r²SCAN gives Ti2Ni2AlSb in I-42d a closest Ti–Ni contact distance of 2.44 angstrom, a closest Ni–Al contact distance of 2.48 angstrom and a closest Ni–Sb contact distance of 2.54 angstrom.
r2SCAN+rVV10 gives AlBr8Nb in Cmcm a splitting of the top two valence bands of 0.07 eV.